First-principles data

[PBE0] Cs2S2O3·H2O (C2/m): bandgap calculated with the PBE0 hybrid functional = 6.35 eV